{"compound": "Sb-doped 2H-MoSe₂ (P63/mmc) with 2.08% of Se sites substituted (6.7×10²⁰ cm⁻³)", "system": "bulk layered phase, periodic dopants (q = 0), cell fixed to the undoped r2SCAN+rVV10 lattice", "method": "r2SCAN on r2SCAN+rVV10 geometries", "remark": "the same calculation in HSE06 missed its lab check", "effect of spin-orbit interaction on the optical effective mass m*_opt (pure host, rigid bands, equal hole count) [%]": 0.0}
{"compound": "amorphous 3:1:1 indium-gallium-zinc oxide", "system": "mean spectrum of 64 random O atoms, pristine, broadened by 1 eV, energies aligned to the experimental peak of ZnO", "method": "r2SCAN with a full core hole", "remark": "not checked against measurements; a learned potential made the glass", "O K-edge σ_abs at peak 1 of 2 [Mb]": 0.94, "X-ray absorption cross-section σ at the 2nd of 2 O K-edge peaks [Mb]": 0.75}
{"compound": "ZnO", "system": "substitutional technetium on the zinc site, most stable geometry for each charge state", "method": "DD-r2SCAN", "remark": "the spin is unsure; not checked against measurements", "minimum eigenvalue of the elastic dipole tensor P(q = +2), electron chemical potential at the VBM (positive for a defect that expands the host) [eV]": 5.8, "intermediate principal double-force moment of the defect (elastic dipole, positive = expansive), charge +2, Fermi level at the top of the valence band [eV]": 12.0, "largest principal elastic dipole component, q = +2, Fermi level referenced to and set at the VBM (positive sign for lattice dilation) [eV]": 12.8}
{"compound": "V_O–H complex near the Al₂O₃/GaN(0001) interface", "system": "4.8 Å inside the a-Al₂O₃ layer, measured from interface 1 with the Ga-face (0001) of GaN", "method": "TASK", "remark": "one site in one model; one charge is only metastable; includes a wider rearrangement of the stack; the same calculation in HSE06 missed its lab check", "Fermi level position above the GaN VBM where the stable charge state changes between +1 and -1 [eV]": 3.35}
{"compound": "β-Si₃N₄", "space_group": "P6₃/m", "system": "substitutional iridium on the silicon site, charge 0, spin 1/2, about Cs symmetry, nucleus: N with 2 Si at 1.73 Å and 1 Ir at 2.03 Å, 2.03 Å from the atom with the most spin", "method": "PBEsol on HSE06 geometries", "isotropic hyperfine parameter A_iso of ¹⁴N [MHz]": -0.08, "dipolar hyperfine coupling T of ¹⁴N (A∥ = A_iso + 2T) [MHz]": 3.21, "¹⁴N nuclear quadrupole coupling constant [MHz]": -3.02, "site spin magnetisation (Voronoi-cell integration) [electrons]": 0.066}
{"compound": "MoN", "space_group": "Pnma", "system": "Rh migration by the vacancy mechanism, on Mo's site, paired with a vacancy of Mo, axes b < c < a", "method": "r2SCAN", "remark": "not checked against measurements; the perfect host can distort, which makes this less sure; activation energies built on it missed their lab check", "migration energy along [010] [eV]": 2.63, "upper bound on E_m for in-plane migration in (100) [eV]": 2.94, "upper bound on the migration barrier for three-dimensional diffusion [eV]": 3.06, "maximum saddle-point energy of the dopant-moving jumps, with the lowest dopant–vacancy pair as zero [eV]": 1.75}
{"compound": "amorphous HfO2 with 6.7 OH per nm², then modified (added HF: 0.8 per nm²)", "system": "recoil ejection of F from the surface, T = 0 K, cell area A = 1.19 nm², E_recoil = 8.904 eV, outward and ⊥ surface, F bound to 1 surface Hf, height −0.48 Å relative to the topmost atom, single trajectory", "method": "r2SCAN molecular dynamics", "remark": "the fragment may still share charge with the slab where its flight was stopped; a learned potential made the glass", "elevation of F relative to its starting height at an elapsed time of 5.79 fs [Å]": 0.54, "elevation of F relative to its starting height at an elapsed time of 12.06 fs [Å]": 1.07, "elevation of F relative to its starting height at an elapsed time of 17.75 fs [Å]": 1.52, "elevation of F relative to its starting height at an elapsed time of 25.09 fs [Å]": 2.05, "elevation of F relative to its starting height at an elapsed time of 33 fs [Å]": 2.59, "elevation of F relative to its starting height at an elapsed time of 39.98 fs [Å]": 3.03}
{"compound": "Si(110) with adsorbed H covering the rest of the surface", "system": "band of the wag of GeH2 bonded to Ge and Si (mixed with the bend of SiH bonded to three Si; one mode per cell) at the reacting site after the step Ge2H6(g) → Ge2H5* + H* (at two bonded surface atoms (bare Si and bare Si)), lateral cell size 1.3 nm²", "method": "PBEsol", "remark": "not checked against measurements; the product may have lower forms; rough, from few k-points", "integrated IR absorption intensity per cell, summed over both in-plane polarisations [km/mol]": 190}
{"compound": "amorphous GaZnO_x (Ga/Zn = 2/1)", "system": "Ga atom (bonded to 5 O; 3.87 Å from the defect) at an O vacancy with one H 3.5 Å away (charge -1; as H on metal; the missing O was bonded to 2 Ga and 1 Zn; the metals nearest to the vacant site are Ga at 1.3 Å, Ga at 1.8 Å, Zn at 2.1 Å, Ga at 3.2 Å and Ga at 3.5 Å)", "method": "r2SCAN", "remark": "not checked against measurements; a learned potential made the glass; metals trap two of the electrons; without the cell's charged background, about 0.2 eV higher per unit of positive charge; with the core hole its sign may differ", "Ga 1s binding energy shift in the initial-state approximation, relative to the Ga mean in the pristine film [eV]": -0.07, "initial-state contribution to the Ga 1s binding energy shift, referenced to the same atom with no defect present [eV]": -0.04}
{"compound": "amorphous InGaZnO₄ with a surface OH concentration of 6.9 per nm²", "system": "reaction O-H* + O-GaEt2* → (O)2GaEt* + C2H6 (later ligand exchange; following O-H* + GaEt3 → O-GaEt2* + C2H6; the grafted Ga is bonded to two O of the surface), 1.16 nm² slab cell", "method": "transition-state theory on RPBE//r2SCAN+rVV10", "remark": "r2SCAN+rVV10 missed its lab check on barriers; a higher saddle may lie on the way; a lower path may exist; one patch of a glass that a learned potential made", "lg(k/s⁻¹) at 100 °C": -9.6, "lg(k/s⁻¹) at 200 °C": -5.1, "lg(k/s⁻¹) at 300 °C": -2.1, "lg(k/s⁻¹) at 400 °C": 0.0}
{"compound": "4H-SiC", "system": "pair made of substitutional sulfur on the carbon site and a fluorine interstitial defect, 4H polytype, charge 0, spin 1/2, on the hexagonal site of C, about Cs symmetry, nucleus: Si with 4 C at 1.87 to 1.89 Å, 3.12 Å from the atom with the most spin, mean of 2 alike", "method": "HSE06", "remark": "probably depends on the cell's size; rough, as it's sensitive to the k-mesh; the isotropic part lacks core polarization", "eigenvalue of A(²⁹Si) closest to zero [MHz]": -20.5, "²⁹Si principal hyperfine coupling constant (intermediate in magnitude) [MHz]": -20.8, "²⁹Si HF tensor principal value A_ii (largest in magnitude) [MHz]": -24.9}
{"compound": "amorphous In-Zn oxide (In:Zn = 1:2)", "system": "O atom (bonded to 2 In and 2 Zn; 2.53 Å from the defect) at an O vacancy holding one H (charge +1; as H on metal; the missing O was bonded to 2 In and 2 Zn; nearest metals Zn at 2.0 Å, In at 2.1 Å, Zn at 2.1 Å, In at 2.5 Å and Zn at 2.9 Å)", "method": "r2SCAN", "remark": "such values missed their lab check; a learned potential made the glass", "¹⁷O quadrupole coupling constant (C_Q) [MHz]": -3.44, "η_Q": 0.05}
{"compound": "gaseous SeBr", "system": "name: selenium monobromide", "method": "binary-encounter-Bethe (BEB) theory on G0W0 levels//ωB97X-D3(BJ)", "remark": "not checked against measurements", "total electron-impact ionization cross section Q_ion(10 eV) [Å²]": 0.178, "total electron-impact ionization cross section Q_ion(12 eV) [Å²]": 0.799, "total electron-impact ionization cross section Q_ion(15 eV) [Å²]": 2.36, "total electron-impact ionization cross section Q_ion(20 eV) [Å²]": 4.60, "total electron-impact ionization cross section Q_ion(30 eV) [Å²]": 7.19, "total electron-impact ionization cross section Q_ion(50 eV) [Å²]": 8.74}
{"compound": "amorphous InGaO_x (In/Ga = 1/1)", "system": "In atom (bonded to 5 O; 3.52 Å from the defect) at an O vacancy (charge +2; the missing O was bonded to 3 In and 1 Ga; nearest metals In at 2.4 Å, In at 2.4 Å, Ga at 2.5 Å, In at 2.6 Å and Ga at 3.1 Å)", "method": "HSE06 on r2SCAN geometries", "remark": "such values missed their lab check, which had only other elements; a learned potential made the glass; includes a lasting rearrangement of the glass", "C_Q(¹¹⁵In) [MHz]": -208}
{"compound": "GaN", "system": "substitutional gold on the gallium site, charge q = 0, electron spin 1, symmetry ≈ Cs", "method": "HSE06", "remark": "the ground state is unsure", "summed spin population Σρ(Au) [electrons]": 0.63, "summed spin population Σρ(Ga) [electrons]": 0.03, "summed spin population Σρ(N) [electrons]": 1.35}
{"compound": "first transition state of Si-O bond scission in Si(OH)₂F-OSi(OH)₃ (cluster model of SiO₂) by acid hydrolysis with H₃O⁺ in water", "system": "no further explicit waters, etchant at 1 mol/L, associative path; at this point: Si-O forms and H transfer", "method": "B3LYP-D4/C-PCM", "Si–O distance to the leaving group [Å]": 1.750, "imaginary-mode frequency ν_i (magnitude) [cm⁻¹]": 149, "Si-O distance (forming bond) [Å]": 2.249, "angle between the incoming and leaving groups at the reaction center [deg]": 75}
{"compound": "AlH₃ adsorbed on the (10-11) facet of Ni₂Al₃ with Al as the terminating layer", "method": "detailed balance with unit sticking on rev-vdW-DF2", "remark": "this method missed its lab check on binding energies", "log10 k_des (s⁻¹) at 200 °C": -7.5, "log10 k_des (s⁻¹) at 300 °C": -3.2, "log10 k_des (s⁻¹) at 400 °C": -0.3}
{"compound": "Ir/Au(111) (single adatom, 1.5% biaxial tensile strain)", "method": "r2SCAN+rVV10", "remark": "functionals disagree on its spin", "nearest Au neighbor distance in the transition-state geometry of the most favorable hop [Å]": 2.52, "z_TS − z_top(clean) for the lowest-barrier hop [Å]": 1.66, "Bader charge at the saddle point of the lowest-barrier hop [e]": 0.04, "magnitude of the adatom's Hirshfeld spin moment at the transition state of the lowest-barrier hop [μB]": 1.49}
{"compound": "Q³ α-cristobalite SiO₂(101) surface (4.9 SiOH nm⁻²)", "system": "band of the umbrella of CH3 bonded to C (mixed with the wag of CH2 bonded to C and O; 2 modes per cell) at the reacting site after the step O-H* + SiMe3(OEt) → O-SiMe2(OEt)* + CH4, lateral cell size 1.6 nm²", "method": "rev-vdW-DF2", "remark": "such values missed their lab check in r2SCAN+rVV10; the product may have lower forms", "intensity-weighted mean harmonic frequency [cm⁻¹]": 1366}
{"compound": "reaction Ir(MeCp)* + O* → Ir(cyclo[C(CH2)CHCHCHCH])* + OH* on Ir(211)", "method": "harmonic transition-state theory on r2SCAN+rVV10//rev-vdW-DF2", "remark": "the same calculation in rev-vdW-DF2 missed its lab check on barriers; an adsorbate's ring lies on the surface, and has nearly left its metal", "log₁₀(k_−1/s⁻¹), reverse step, per site with θ = 1 for each reacting adsorbate, T = 300 °C": -3.3}
{"compound": "WC", "space_group": "P-6m2", "system": "antimony interstitial defect", "method": "optB86b-vdW on r2SCAN geometries", "remark": "not checked against measurements; it pushes an atom of C off its site", "solution energy of Sb relative to bulk Sb [eV]": 12.76}
{"compound": "CsCl-type RuAl(110) / N (12.7 atoms/nm²) / CsCl-type RuAl(110) stack", "system": "stacking from bottom to top, close-packed rows parallel", "method": "PBEsol", "remark": "the same calculation in r2SCAN missed its lab check; an idealized interface; a lower structure may exist", "lowest work of separation over all cuts [J m-2]": 3.23}
{"compound": "Cr/1H-MoSe₂ free-standing monolayer with a four-Se vacancy cluster made of two adjacent empty columns (one Cr atom)", "method": "rev-vdW-DF2 on r2SCAN+rVV10 geometries", "remark": "not checked against measurements; assumes that the spin changes freely; leaving the opening costs more; this method shows no barrier at that structure", "cross-layer diffusion barrier starting at the landing site [eV]": -0.17}
{"compound": "wurtzite GaN with Mg on 8.33% of the cation sites and Ti on 8.33% of the cation sites", "system": "(0001) film at +2% biaxial strain, one quasi-random Ga40Mg4Ti4N48 cell, lowest unconstrained path found for polarization reversal in 48 formula units", "method": "LDA", "remark": "not checked against measurements", "polarisation switching barrier [meV per formula unit]": 92.1}
{"compound": "interstitial O near the interface of SiO2 on 4H-SiC(11-20)", "system": "1.1 Å into the 4H-SiC from interface 2, bonded to 2 Si at charge 0, bonded to 2 Si at charge -2", "method": "r2SCAN", "remark": "one site in one model; its rebonding leaves an atom further out short of a bond; not converged with the cell's size; its depth differs with its charge; the same calculation in HSE06 missed its lab check", "Fermi level above the 4H-SiC VBM at which charge states -1 and -2 have equal formation energy [eV]": 1.87}
{"compound": "HfSiO₄", "space_group": "I4₁/amd", "system": "vanadium interstitial defect, in the lowest-lying minimum on its diffusion path", "method": "HSE06", "remark": "not checked against measurements", "relaxation volume for q = +2, E_F at the VBM [Å^3]": 9.9, "relaxation volume ΔV_rel of the +2 charge state, Fermi energy at the conduction band edge [Å^3]": 17.8}
{"compound": "aqueous MoO₂(OH)-OMoO₂OH + HF₂⁻ reaction (Mo–O cleavage, MoO₃ cluster model)", "system": "1 M etchant, 4 more waters treated explicitly, bond from the metal to the incoming group forms first", "method": "PBE0-D3(BJ)/SMD//B3LYP-D4", "remark": "this method missed its lab check; includes the metal's uptake of water; the metal may hold too few waters; forms with a further bridge, which can be much lower, were left out", "Gibbs free energy of the reactant complex relative to the separated reactants at 25 °C [kJ mol⁻¹]": -33.7, "Gibbs free energy of the first transition state (Mo-F bond formation) relative to the separated reactants at 25 °C [kJ mol⁻¹]": -14.5, "relative Gibbs energy of intermediate 1 (bond intact, new group other than H2O on the metal center, 25 °C, separated reactants = 0) [kJ mol⁻¹]": -40.3, "Gibbs free energy of TS2 (Mo–F bond formation with H transfer) relative to the separated reactants at 25 °C [kJ mol⁻¹]": -19.6, "G(INT2) − G(separated reactants) at 25 °C (bond intact, new non-aqua ligand on the metal) [kJ mol⁻¹]": -31.2, "Gibbs free energy of TS3 (H transfer) relative to the separated reactants at 25 °C [kJ mol⁻¹]": -29.8}
{"compound": "O vacancy near the interface of ZrO₂ on SiO₂ on Si(001)", "system": "second SiO₂/ZrO₂ interface (3), 0.8 Å into the amorphous SiO₂, mixed site with 1 Si and 2 Zr bonds", "method": "r2SCAN", "remark": "one site in one model; shallow levels aren't counted; a nearby site is lower; a lower state of another sort isn't counted", "q(E_F = E_VBM), Si [e]": 2, "q at E_F = E_CBM of Si [e]": 0.00}
{"compound": "amorphous SnO2", "system": "reaction Sn-O + NH3 → Sn-NH2 + H-O of one molecule with one Sn-O bond, at one 2.01 Å bond picked for a low transition state, with the attacked Sn bonded to 6 O, and the leaving O to 3 Sn at angles of 132° and 138° to the bond, at the transition state", "method": "r2SCAN+rVV10", "remark": "a learned potential made the glass; other bonds change too; the attacked bond doesn't fully break", "imaginary frequency ω_i of the unstable mode in an otherwise rigid glass [cm⁻¹]": 463, "interatomic distance from the attacked Sn center to the leaving-group O [Å]": 2.02, "interatomic distance from the attacked Sn center to the N of the reacting molecule [Å]": 2.91, "distance between the N of the molecule and the transferred H [Å]": 1.42, "distance between the leaving O and the transferred H [Å]": 1.11}
{"compound": "first transition state in the aqueous cleavage of the Si-Si bond of SiF3-SiF3 (a cluster model of silicon) by water", "system": "3 further explicit waters, in pure water, associative path; at this point: 2 Si-O bonds form", "method": "B3LYP-D4/C-PCM", "Si–Si distance to the leaving group [Å]": 2.296, "imaginary-mode frequency ν_i (magnitude) [cm⁻¹]": 113}
{"compound": "the gas-phase dissociative ionization e⁻ + MoO2Cl(NMe2) → MoO2Cl⁺ + NMe2 + 2 e⁻", "method": "CCSD(T)//ωB97X-D3(BJ)", "remark": "not checked against measurements; some of this molecule's thresholds have a large triples correction", "thermochemical threshold E_th(0 K) [eV]": 13.06}
{"compound": "the reaction Si2H6* → SiH3SiH2* + H* on Rh(211) precovered with 1.7 hfac per nm²", "system": "1.78 nm² cell, hfac: hexafluoroacetylacetonate", "method": "harmonic transition-state theory on RPBE//rev-vdW-DF2", "remark": "an adsorbed state may be short-lived; only a state on top of the layer, and a chemisorbed one may have been missed; it may split as it lands; the layer has a lower arrangement that the search missed; the search may have missed a lower arrangement of the layer; the saddle is mainly another motion than the bond's breaking; the reactant is unbound in this method, so this means little", "log10 k_fwd (s⁻¹) at 200 °C": 1.7, "log10 k_fwd (s⁻¹) at 300 °C": 3.3, "log10 k_fwd (s⁻¹) at 400 °C": 4.4}